Calculated properties

VNbNa2N4 (Pc) by DFT (r2SCAN) -> mass density 3.53 g/cc, cohesive energy 5.00 eV per atom
CsBiTa2O7 (Pmc21) by DFT (r2SCAN) -> mean atomic volume 15.7 Å³/atom
Sr3W2O9 (R-3c) by DFT (r2SCAN) -> ion-clamped dielectric constant 3.84, lowest optical phonon frequency ω_opt(Γ) -106 cm-1, highest phonon frequency at Γ with the non-analytical term correction 881 cm-1
KRbBr2 (Fm-3m) by r2SCAN+rVV10 -> mean atomic volume 32.2 Å³/atom
TaTe3 (P21/m) by DFT (r2SCAN) -> current spin polarisation (positive for majority spin) 0.0 %, smallest principal plasma frequency 0.99 eV, intraband plasma frequency maximised over crystal directions 5.45 eV, resistivity–mean free path product 30.2 10⁻¹⁶ Ω m², ρ × λ (best axis) 14.2 10⁻¹⁶ Ω m², resistivity scaling figure of merit ρ_0 × λ (worst axis) 226.1 10⁻¹⁶ Ω m²
AlGaTeO6 (P312) by DFT (r2SCAN) -> formation enthalpy -1.93 eV per atom
Sc3BN (P3m1) by PBEsol with the coupling to phonons -> Sommerfeld coefficient 5.21 mJ/(mol K²)
Zr3Sc2S7 (P-1) by DFT (r2SCAN) -> width of the spectral range with hyperbolic behavior 0.00 eV, chroma 20, CIE L* 49, a* (CIE 1976 L*a*b*) 20, CIE 1976 colour parameter b* 0.00, smallest principal value of ħω_p 3.31 eV
SnPbNb6 (Pm-3) by DFT (r2SCAN) (remark: the magnetic order is undecided) -> magnetic moment per atom 0.10 Bohr magnetons per atom
InBiSe3 (R-3m) by r2SCAN+rVV10 -> magnetic moment per atom 0.00 Bohr magnetons per atom
Sn2(BF4)F3 (P3m1) by DFT (r2SCAN) -> magnetic moment per atom 0.00 Bohr magnetons per atom
SnGaSr (P63mc) by hybrid DFT (HSE06) -> computed VBM–CBM gap 0.00 eV